tetragonal potassium thallium vanadium selenide (K2TlVSe4) in #121, uniaxially strained by -2% along [001] by PBEsol+DMFT -> largest long-lived d-shell local moment in the paramagnetic state 0.000 μ_B, instantaneous d-shell moment (maximum over sites) 1.739 μ_B
cubic ordered Mo0.5W0.5V2 in #216 by HSE06 -> computed band gap 0.00 eV
post-perovskite MgGeO3 in Cmcm, +2% biaxial strain in the (010) plane, other dimensions held by vdW-DF-cx -> E_strain 9.829 meV per atom, mean in-plane stress σ∥ (positive = tensile) 8.617 GPa
rhombohedral Ag6TeSe6 in #166 by r²SCAN (remark: without LO-TO splitting) -> highest Γ-point phonon frequency 205 1/cm